Simulation summary

optB88-vdW//r2SCAN+rVV10 gives the reaction O-H* + HfCpCl3 → O-Hf(C5H5)Cl2* + HCl (HfCpCl3 = trichloro(cyclopentadienyl)hafnium) at a full inhibitor layer of bis(dimethylamino)dimethylsilane (bound by SiMe2(NMe2)2 + H* → SiC4H12N* + C2H7N; 1.7 per nm²) on amorphous HfO2 with 6.7 OH/nm² (1.19 nm² cell) (remark: not checked against measurements; one patch of a glass that a learned potential made) a reaction energy (from the separated reactants to the separated products) of 0.67 eV.